Computed values

MoCl4 (C2/m)
functional: HSE06
remark: doubtful: it includes the strain energy of another functional's geometry
ΔHf: -0.90 eV per atom
lab value: formation enthalpy = -504.2 kJ/mol (monoclinic, 298 K)

MgNiO2 (Pmmm)
functional: PBEsol
theoretical largest Eg near the Fermi energy: 0.771 eV
theoretical energy gap between occupied and unoccupied states: 0.771 eV

As2Se3 (P-3m1), sheet, 1 layer
functional: rVV10
effective mass of electrons: 0.09 m0

Co2PdNi2 (R-3m), (10-11) face, 8.8 Å film
functional: PBEsol
workfunction: 4.80 eV

LaTiNi2Ge2 (P-3m1), (11-20) surface, 6.1 Å film
functional: TASK
workfunction: 3.30 eV

BaSrCa6Se8 (Imm2)
functional: HSE06
ΔHf: -2.19 eV per atom

NbNiSi2 (P4/nmm), (100) face, 3.5 Å film
functional: PBEsol
remark: doubtful
mean density of states in a window of roughly ±0.2 eV centred on EF: 0.614 states/eV per atom

MnFe5Ni6 (P4/mmm)
functional: HSE06
remark: doubtful: it includes the strain energy of another functional's geometry
ΔHf: -0.09 eV per atom

SrCaIr4In4 (Cmmm)
functional: v2-sregTM
mean density of states in a window of roughly ±0.4 eV centred on EF: 0.487 states/eV per atom

CsO2Cl (Cmcm), (100) surface, 16.2 Å film
functional: SOGGA
theoretical Eg^dir: 2.352 eV

Ag12CuAu (Cmmm)
functional: GFN1-xTB (tight binding)
V/N: 18.6 Å^3/atom

HfZr2Se3Te3 (Cm)
functional: SevenNet-l3i5 (machine-learned potential)
remark: doubtful: it includes the strain energy of another functional's geometry
ΔHf: -1.10 eV per atom

BiSb2GaSe6 (Cm), sheet, 1 layer
functional: BEEF-vdW
remark: doubtful
conduction band minimum below the vacuum level: 5.19 eV

LiLa2FeO6 (R-3)
functional: PBEsol+U
remark: not the ground state
largest atomic spin magnetic moment: 2.647 Bohr magnetons

Sr6RhSb2, slab cut parallel to the (10-10) plane, about 8 Å thick (on the ordered crystal's own axes), with Na for the outermost Sr
functional: PBEsol
workfunction: 2.47 eV

Pd3AuBi6Sb2 (R-3), Ag substituting for Au, 1 in 4
functional: HSE06
mean density of states in a window of roughly ±0.4 eV centred on EF: 0.377 states/eV per atom